First-principles data

crystal	space group	experimental value	functional	result
Pt(SO4)2	#14	-	r2SCAN+rVV10	platinum site moment 0.21 μ_B
BaCeMnN4	#11	-	r²SCAN	cerium site moment 0.39 μ_B; manganese site moment 0.56 μ_B
TiCrFeGa	#216	-	r²SCAN	titanium site moment -0.15 μ_B; chromium site moment 3.01 μ_B; iron site moment -0.10 μ_B; gallium site moment -0.03 μ_B
C16H28CoN2O8	#2	-	r2SCAN+rVV10	nitrogen site moment 0.04 μ_B; cobalt site moment 2.51 μ_B
Y3ScGa2	#72	-	r²SCAN	scandium site moment 0.44 μ_B; gallium site moment -0.04 μ_B
FePaTcO6	#163	-	r2SCAN+U	iron site moment 4.00 μ_B; protactinium site moment -0.05 μ_B; technetium site moment -1.50 μ_B
V2MoPt	#123	-	r²SCAN	vanadium site moment 1.08 μ_B; molybdenum site moment -0.63 μ_B; platinum site moment 0.15 μ_B
RbPuGe2Cl8	P-1	-	r2SCAN+U	plutonium site moment 4.70 μ_B
CoPd2Pt	#123	-	r²SCAN	cobalt site moment 2.27 μ_B; palladium site moment 0.36 μ_B; platinum site moment 0.16 μ_B
Hf2CoNi6	C2/m	-	r²SCAN	hafnium site moment -0.08 μ_B; cobalt site moment 1.44 μ_B
CuNi2IrO6	R3	-	r2SCAN+U	copper site moment 0.82 μ_B; iridium site moment 0.86 μ_B
Ti5MoGa2	P-4m2	-	r²SCAN	molybdenum site moment -0.05 μ_B
Li4SrCu3F12	#204	-	r²SCAN	copper site moment 0.76 μ_B; fluorine site moment 0.06 μ_B
Rb2Li2RhO4	#12	-	r²SCAN	rhodium site moment 0.55 μ_B
FeNi9Cu2	P4/mmm	-	r²SCAN	iron site moment 3.14 μ_B
LiBa4Np3O12	R-3	-	r2SCAN+U	neptunium site moment 1.74 μ_B
FeCrO3	#148	-	r2SCAN+U	iron site moment 3.90 μ_B; chromium site moment -2.34 μ_B; oxygen site moment 0.18 μ_B
Ti2Fe3Si	#194	-	r²SCAN	titanium site moment -0.83 μ_B; iron site moment 2.14 μ_B
Yb2O2Se	#164	ordered moment 1.6 μB (for Yb, 1.5 K)	r²SCAN	ytterbium site moment 0.82 μ_B; oxygen site moment 0.04 μ_B; selenium site moment 0.07 μ_B
NiV3(PO4)4	#6	-	r2SCAN+U	nickel site moment 1.70 μ_B
La3CoO7	#63	-	r2SCAN+U	cobalt site moment 1.83 μ_B
ScZr5Al3	P63/mcm	-	r²SCAN	scandium site moment 0.50 μ_B
La3FeAg	C2/m	-	r²SCAN	iron site moment 2.46 μ_B
C22H12Br4FeO2S16	#1	-	r2SCAN+rVV10	iron site moment 3.75 μ_B
PaFeNiH6	#187	-	r²SCAN	protactinium site moment -0.67 μ_B; iron site moment 1.50 μ_B; nickel site moment -0.07 μ_B
Ag2MnF6	P42/mnm	-	r2SCAN+U	silver site moment -0.04 μ_B; manganese site moment 2.64 μ_B
Ba2CuOsO6	#139	-	r²SCAN	copper site moment 0.60 μ_B; osmium site moment 0.78 μ_B
NbRhIrZn	#216	-	r²SCAN	niobium site moment 0.10 μ_B; rhodium site moment 0.40 μ_B; iridium site moment 0.19 μ_B
ZnPaCl6	C2/m	-	r2SCAN+rVV10	protactinium site moment 0.92 μ_B
AcFeCoB2	#119	-	r²SCAN	iron site moment 0.76 μ_B; cobalt site moment -0.41 μ_B; boron site moment -0.03 μ_B
Cs2RbNpBr6	P21/c	-	r2SCAN+U	neptunium site moment 3.78 μ_B
LiMn3S4F2	#164	-	r2SCAN+rVV10	fluorine site moment 0.09 μ_B